Computed values

crystal & space group & system & theory & result \\
\hline
BaAu$_2$O$_2$ & Fddd, orthorhombic & - & DFT-HSE06 & theoretical widest gap near the Fermi level 2.468 eV; theoretical gap between filled and empty levels 2.468 eV \\
TiCu$_2$ & P6/mmm, hexagonal & (10-10) face, t$_{film}$ = 10.9 Å & r²SCAN+D3(BJ)-ATM & surface energy 2.6 J/m2 \\